* pristine (111) facet of bixbyite-phase In2O3, etch step SOCl2(g) → Cl (on 2 In) + SOCl (on 1 In and 1 O), with the surface's In-O parted (SOCl2 breaking its S-Cl bond), 1.78 nm² cell: r2SCAN+rVV10 (remark: so low a frequency is only rough) lower limit of the transition-state imaginary vibrational frequency 97 cm-1
* Si0.5Ge0.5(100)-(2×1), with one Cl on each dimer atom, etch step H(g) → H (on the site's neighbour Si), with the surface's Ge-Si parted (the first reaction of H• near the Ge-Si back bond of (*Si)2(*SiCl)GeCl), near the site: one Si that starts bonded to Si at 2.34, Ge at 2.39, Ge at 2.40 and Ge at 2.40 Å, 1.22 nm² cell: r2SCAN+rVV10 (remark: one random arrangement of the alloy; the saddle may be that of another motion; so low a frequency is only rough) lower limit of the transition-state imaginary vibrational frequency 173 cm-1